Computed values

1. rutile tin dioxide, Ge_Sn defect: r2SCAN with HSE06 band edges FWHM at room temperature of the luminescence from electron capture by a centre of charge +1 0.59 eV
2. AlAgTeSe (space group I212121), F_Se defect: r2SCAN+rVV10 with HSE06 band edges FWHM at room temperature of the luminescence from electron capture by a centre of charge 0 0.33 eV
3. hafnium titanate (HfTiO4) (space group I41/a), Ti_Hf defect: r2SCAN with HSE06 band edges luminescence band width at room temperature for capture of a hole by the defect with charge -1 0.55 eV
4. ReBa2LiN4 (space group P21/m), C_N defect, crystallographic site 2e, x/a = 0.38, y/b = 0.25, z/c = 0.63: r2SCAN with HSE06 band edges FWHM at room temperature of the luminescence from electron capture by a centre of charge 0 0.41 eV
5. GaBiTeO6 (space group P312), Eu_Bi defect: r2SCAN with HSE06 band edges (remark: further charges may be stable; Its formation energy is below zero at every Fermi level, so either the crystal takes up this defect in bulk, or a competing phase that would limit it isn't listed) luminescence band width at room temperature for capture of a hole by the defect with charge -1 0.44 eV
6. SnGa4S7 (space group Pc), S_i defect: r2SCAN with HSE06 band edges (remark: further charges may be stable) FWHM at room temperature of the luminescence from electron capture by a centre of charge +2 0.47 eV
7. CsK2Ho(PO4)2 (space group P-3m1), Mg on Ho's site: r2SCAN with HSE06 band edges (remark: further charges may be stable) FWHM at room temperature of the luminescence from electron capture by a centre of charge 0 0.79 eV
8. GaMg2PN4 (space group Pmn21), N_i defect: r2SCAN with HSE06 band edges luminescence band width at room temperature for capture of a hole by the defect with charge -1 0.68 eV
9. luzonite-type Ga3InAs4, As_In defect: r2SCAN+rVV10 with HSE06 band edges FWHM at room temperature of the luminescence from electron capture by a centre of charge +2 0.23 eV
10. anatase TiO2 (space group I41/amd), interstitial Au: r2SCAN with HSE06 band edges (remark: further charges may be stable) luminescence band width at room temperature for capture of a hole by the defect with charge +1 0.63 eV
11. RhInSr3O6 (space group R-3c), Li_Sr defect: r2SCAN with HSE06 band edges (remark: further charges may be stable) FWHM at room temperature of the luminescence from electron capture by a centre of charge 0 0.52 eV
12. yttrium gallium garnet (Y3Ga5O12) (space group Ia-3d), Zr_Y defect: r2SCAN with HSE06 band edges (remark: further charges may be stable) luminescence band width at room temperature for capture of a hole by the defect with charge 0 0.60 eV